Computed values

| Crystal | Symmetry | Functional | Result |
|---|---|---|---|
| LaTlZn | P63/mmc, No. 194 | DFT (r2SCAN) | density ρ 8.63 g/cc; formation energy with respect to competing phases 45 meV per atom; E_coh per atom 2.95 eV atom⁻¹; Fermi-level density of states 0.31 per eV per atom |
| Ba4Mo3O10 | I4/mmm, No. 139 | hybrid DFT (HSE06) | density ρ 6.83 g/cc; formation energy with respect to competing phases 10 meV per atom |
| La4O9Zn3 | P21/c, No. 14 | DFT (r2SCAN) | density ρ 5.88 g/cc; formation energy with respect to competing phases 59 meV per atom; E_coh per atom 5.71 eV atom⁻¹ |
| CaHg3Sn | Pm-3m | DFT (r2SCAN) | density ρ 9.86 g/cc; formation energy with respect to competing phases 46 meV per atom; E_coh per atom 1.66 eV atom⁻¹; Fermi-level density of states 0.60 per eV per atom |
| Ca2Cl5Cs3I2 | I4/mmm, No. 139 | DFT (r2SCAN) | density ρ 3.40 g/cc; formation energy with respect to competing phases 0 meV per atom; E_coh per atom 3.66 eV atom⁻¹ |
| YThPd2 | Amm2 | DFT (r2SCAN) | density ρ 9.46 g/cc; formation energy with respect to competing phases -12 meV per atom; E_coh per atom 5.43 eV atom⁻¹; Fermi-level density of states 0.88 per eV per atom |
| BiMgNa | P-62m, No. 189 | r2SCAN+rVV10 | density ρ 5.21 g/cc; E_coh per atom 2.28 eV atom⁻¹; Fermi-level density of states 0.043 per eV per atom |
| Ga2O7Si2 | P-1, No. 2 | DFT (r2SCAN) | density ρ 4.22 g/cc; formation energy with respect to competing phases 32 meV per atom; E_coh per atom 5.74 eV atom⁻¹ |